CaYNi2As2 (space group P-3m1) by HSE03+SOC → theoretical band-gap energy 0.00 eV
Li4Cs2Br5Cl (space group I-42m), [100]–[001] shear strain: +2.4% by CAM-B3LYP → theoretical band-gap energy 8.85 eV